Q: What does r2SCAN+rVV10 give for K4HfWP4 in I222?
A: The E_form is -0.59 eV per atom.

Task: estimate the r2SCAN result for LiSn3 in No. 221.
Answer: E_form -0.05 eV per atom

Task: estimate the r2SCAN result for PtCuBe2 in No. 139.
Answer: E_form -0.47 eV per atom

Q: What does r2SCAN give for CaAl2ThO6 in Pmc21?
A: The E_form is -3.55 eV per atom.